First-principles data

Ce2N2Te in P-3m1
functional: DFT-HSE06
formation energy: -1.74 eV per atom

LaPtGe3 in I4mm, [001] axis strained uniaxially by +1.5%
functional: DFT-r2SCAN
calculated band gap: 0.00 eV

Heusler FeCo2In in Fm-3m
functional: DFT-HSE06
calculated band gap: 0.00 eV

ZrTiMo in P3m1
functional: DFT-PBEsol
bulk modulus: 144 GPa